First-principles data

We ran r2SCAN meta-GGA on the (110) surface of Ag3SnTe3 (P21/c) (remark: perhaps lowered by a distortion) and found that its surface energy per unit area is 0.1 J m-2.

When a (100)-oriented cubic Ba2HfTiO6 surface (Fm-3m) is calculated with r2SCAN meta-GGA, the surface energy per unit area is 1.2 J m-2.

When a (231)-oriented tetragonal Cu4GeP8 surface (I4_1/a) is calculated with r²SCAN+rVV10, the surface energy per unit area is 1.0 J m-2.

We ran r2SCAN meta-GGA on a (0001)-oriented hexagonal TiIrZn surface (P6_3/mmc) and found that its surface energy per unit area is 1.8 J m-2.